Task: estimate the G0W0 with spin-orbit coupling result for AuSeO3 in P-1.
Answer: calculated bandgap energy 2.7 eV

Q: What does r2SCAN give for Pt5Cu in I4/mmm?
A: The net magnetization is 0.0 Bohr magnetons per atom.